Computed values

formula & theory & remark & ZPE-uncorrected reaction energy (electronic energies only) [eV] & reaction free energy ΔG(T = 200 °C, p$_i$ = 1 bar for each gas) [eV] & reaction free energy ΔG(T = 300 °C, p$_i$ = 1 bar for each gas) [eV] & reaction free energy ΔG(T = 400 °C, p$_i$ = 1 bar for each gas) [eV] \\
\hline
conversion of one WCl$_6$(g) with 6 Zn(C$_2$H$_5$)$_2$(g) to W(s), releasing 6 Zn(C$_2$H$_5$)Cl(g), 6 C$_2$H$_4$(g) and 3 H$_2$(g) & rev-vdW-DF2 & this method missed its lab check, putting depositions too far uphill & 0.46 & -5.79 & -6.91 & -8.02 \\
reaction Mo((CH3)3CN)2(N(CH3)2)2(g) + 2 SiH4(g) → MoSi2(s) + 2 CH3C(CH2)CH3(g) + 4 HCN(g) + 9 H2(g) & RPBE//rev-vdW-DF2 & this method missed its lab check, putting depositions too far uphill & 5.77 & -3.54 & -5.15 & -6.78 \\